{"formula": "stannic oxide (SnO2)", "case": "atomically thin sheet", "xc": "HSEsol", "ionization potential (IP) [eV]": 9.71}
{"formula": "ordered W0.25Mo0.75S0.25Se1.75", "case": "atomically thin sheet, -2% biaxial strain in its plane", "xc": "DFT (r2SCAN)", "remark": "doubtful", "ionization potential (IP) [eV]": 5.55}